{"formula": "monoclinic Ba2LaNbO6", "sg": "C2/m, No. 12", "case": "-2% biaxial strain in the (100) plane", "xc": "PBEsol", "maximum first-shell bond length around lanthanum [Å]": 2.417, "relative change in the (100) interplanar spacing [%]": 1.535}